HSE06-D3(BJ) on r2SCAN+rVV10 geometries predicts that a bilayer of MoSiGeN4 (N-Ge-N-Mo-N-Si-N from the bottom) on MoSi2N4 in AbBcBbA CaAbAaC stacking (sites lettered from the bottom, anions in capitals, strained to a common lattice) (remark: not checked against measurements; sensitive to the layer spacing, which this method didn't relax) has an energy relative to AbBcBbA BcCaCcB stacking of 8.44 meV per unit cell.